DFT results

* GaPd2Zr (space group Pmmn): r²SCAN plasma energy 3.45 eV, Fermi-surface rms average of vF 3.32 ×10⁵ m/s, product of electrical resistivity ρ and carrier mean free path λ 15.4 ×10⁻¹⁶ Ω m², lowest free-carrier plasma energy 3.36 eV, largest principal value of ωp 3.55 eV, ρ0λ along the best axis 14.0 ×10⁻¹⁶ Ω m²